Calculated properties

C-type yttrium oxide, manganese replacing yttrium, 6-fold O-coordinated Y site, mean distance 2.28 Å, total magnetic moment 4 μB for q = +2 and 3 μB for q = +1 by DD-r2SCAN (remark: the same atoms are lower as another defect; such values missed their lab check) => vertical emission energy if radiative (electron capture at charge +2) 4.45 eV
TiN(111), with a full layer of O in the places of the next N, and H on one O in three, reaction O-H* + InMe3 → O-InMe2* + CH4 (first ligand exchange), lateral cell area of 0.93 nm² by r2SCAN+rVV10 => zero-point correction to the activation barrier (from the adsorbed state) -0.13 eV, zero-point correction to the transition-state energy (relative to the separated reactants) -0.11 eV, zero-point correction to the adsorption energy before reaction 0.02 eV, zero-point correction to the reaction energy (from the separated reactants to the separated products) -0.04 eV
interstitial H near the interface of SiO2 on Si(001) under 1.5% biaxial tension, 5.5 Å into the amorphous SiO2 from interface 1, bonded to 1 O at charge +1, bonded to 1 Si at charge -1, Fermi level at the VBM of Si, against H2 molecules by r²SCAN (remark: one site in one model; its depth differs with its charge; not checked against measurements) => formation energy (charge -1) 2.21 eV
amorphous InGaO_x (In/Ga = 3/1), In atom (bonded to 5 O; 2.55 Å from the defect) at interstitial H (charge +1; as a hydroxyl; nearest metals In at 2.4 Å, In at 2.6 Å, In at 2.6 Å, In at 2.8 Å and In at 2.9 Å) by HSE06 on r2SCAN geometries (remark: such values missed their lab check, which had only other elements; a learned potential made the glass) => quadrupole coupling C_Q of ¹¹⁵In -206 MHz
wurtzite GaN [P63mc], Cd on Ga's site next to Mn on Ga's site, charge -1, spin 2, about Cs symmetry, nucleus: Ga with 4 N at 1.94 to 1.95 Å, 3.2 Å from the atom with the most spin, mean of 2 alike by DD-PBE0 on HSE06 geometries (remark: the isotropic part lacks core polarization) => isotropic ⁶⁹Ga hyperfine coupling a 14.0 MHz, axial ⁶⁹Ga hyperfine coupling b (A∥ = a + 2b) 0.82 MHz
clean h-La2O3(0001) surface, band of the antisymmetric Mo-O stretch of O bonded to La and Mo (2 modes per cell) at the reacting site after the step MoO2Cl2 → MoO2Cl* + Cl*, A_cell = 1.2 nm² by PBEsol (remark: not checked against measurements; the product may have lower forms; rough, from few k-points) => infrared intensity (per cell, summed over both in-plane directions) 1300 km/mol
H-adsorbed β-Si3N4(0001) (rearranged, initially bare, 5.3 atoms/nm²), A = 1.50 nm² per surface cell by r2SCAN+rVV10 (remark: a rebuilt layer, which a real surface needn't reach) => mean Bader charge before the modification (surface N bonded to 1 H of the added atoms) -2.25 e, mean Bader charge after the modification (surface N bonded to 1 H of the added atoms) -1.96 e, mean length of the intact back bonds to Si before the modification (surface N bonded to 1 H of the added atoms) 1.653 Å, mean length of the intact back bonds to Si after the modification (surface N bonded to 1 H of the added atoms) 1.759 Å
theta-alumina, vacancy–Hf complex (VAl–HfAl), charge +1, spin 3/2, on the Al site with 4 O at a mean 1.77 Å and the Al site with 4 O at a mean 1.77 Å, about Cs symmetry, nucleus: Hf with 6 O at 1.98 to 2.16 Å, part of the defect, 3.41 Å from the atom with the most spin by DD-PBE0 on HSE06 geometries (remark: the ground state is unsure) => net spin on the atom (in its Voronoi cell) -0.006 electrons
near-interface Ge dangling bond with two Si and one Ge back-bonds at SiO2 on strain-relaxed Si0.5Ge0.5(001), 1.4 Å into the Si0.5Ge0.5 from interface 1, total charge 0, reaction: Ge• + HF → Ge-F + H by LC-ωPBE + transition-state theory with a kT/h prefactor (remark: one path at one site in one model; the released atom ends up bonded, not free; not checked against measurements) => log10 of the zero-point-corrected forward rate per second (at 125 °C) -9.0, log10 of the zero-point-corrected forward rate per second (at 400 °C) 0.2, log10 of the zero-point-corrected reverse rate per second (at 125 °C) -3.3, log10 of the zero-point-corrected reverse rate per second (at 400 °C) 3.5
Zn at an Ta site in a-Ru50Ta50, arithmetic mean over sites by r²SCAN (remark: a learned potential made the glass) => Bader charge of Zn 0.03 e, Bader volume of Zn 13.2 Å³, magnetic moment of Zn 0 μB, distance from Zn to its nearest atom 2.64 Å
hydroxylated wz-ZnO(0001) (5.6 μ-OH nm⁻²), surface O atom (bonded to Zn, and to Sn of the adsorbate; accepting an H bond from O; 0.5 Å above the adsorbate-free surface's top heavy atom) beside the adsorbed product of the step O-Sn(iPr)(NMe2)2* + H2O → O-Sn(iPr)(NMe2)(OH)* + HNMe2 (earlier: Sn(iPr)(NMe2)3 binds at O-H and loses NMe2 as HNMe2), 0.92 nm⁻² coverage by r2SCAN+rVV10 (remark: the slab has an unscreened polarization field; the product may have lower forms) => bond length O-Zn 1.91 Å, bond length O-Sn (to the adsorbate) 1.94 Å, hydrogen-bond length from H to its acceptor (accepted from O) 1.94 Å
monoclinic HfO2(001) slab supported on non-crystalline SiO2, O atom (bonded to 2 Hf at 1.92 to 1.95 Å with an angle of 131°; 5.0 Å from the defect's centre; 0.2 Å into the monoclinic HfO2 from the interface) at interstitial H (charge -1; 1.5 Å into the amorphous SiO2 from the interface) in a stack by PBEsol ΔSCF on HSE06 geometries (remark: atoms' shifts narrowly missed their lab check; one small model of the interface; atoms move off their sites) => core-level O 1s binding-energy shift (relative to the same atom without the defect) -1.70 eV, initial-state part of the O 1s shift (relative to the same atom without the defect) -1.28 eV, final-state (screening) part of the O 1s shift (relative to the same atom without the defect) -0.42 eV
anatase TiO2 [I41/amd], Y on Ti's site next to interstitial H, charge +1, spin 1/2, about Cs symmetry by r2SCAN on HSE06 geometries (remark: a lower, rearranged state exists) => net spin on all the H atoms 0.00 electrons, net spin on all the O atoms 1.05 electrons, net spin on all the Ti atoms -0.05 electrons, net spin on all the Y atoms 0.00 electrons
outward diffusion of N at the Si-terminated C49-TiSi2(021) surface, axes a < c < b, the most weakly bound atom of an adsorbed layer of 4.9 N atoms/nm² (4 per cell), with the others left on the surface, from its most stable site 2.37 to 4.73 Å deep to that up to 2.37 Å deep by RPBE + harmonic transition-state theory on rescaled rev-vdW-DF2 geometries and vibrations (remark: not checked against measurements; the real surface would probably be partly covered by its own adatoms; a lower minimum on the inner side makes the barrier from there higher) => log10 of the rate constant in s⁻¹ (200 °C) -0.6, log10 of the rate constant in s⁻¹ (300 °C) 1.8, log10 of the rate constant in s⁻¹ (400 °C) 3.5
baddeleyite-type hafnium oxide, Ta–Sn complex (TaHf–SnHf), M_tot = 0 μ_B at q = +1, M_tot = 1 μ_B at q = 0, metastable state at q = 0 by r²SCAN (remark: one charge is never the lowest (negative U)) => mass-weighted displacement ΔQ between the charge states (+1/0) 1.83 amu^½ Å, largest displacement of an atom between the charge states (+1/0) 0.20 Å
gaseous NbCl5, name: niobium pentachloride by binary-encounter-Bethe (BEB) theory on G0W0 levels//ωB97X-D3(BJ) (remark: not checked against measurements) => electron-impact ionization rate coefficient (Maxwellian electrons, kT = 2 eV) 3.6e-16 m³/s, electron-impact ionization rate coefficient (Maxwellian electrons, kT = 3 eV) 3.7e-15 m³/s, electron-impact ionization rate coefficient (Maxwellian electrons, kT = 5 eV) 2.7e-14 m³/s, electron-impact ionization rate coefficient (Maxwellian electrons, kT = 10 eV) 1.5e-13 m³/s